{"formula": "MnP-type NiGe", "case": "Ge–Ni exchange defect, charge: 0", "xc": "DFT-r2SCAN", "energy cost of swapping two nearby atoms [eV]": 2.62}
{"formula": "Co1 Mn7", "sg": "Im-3m", "case": "Co–Mn exchange defect, charge: 0", "xc": "DFT-r2SCAN", "energy cost of swapping two nearby atoms [eV]": -0.50}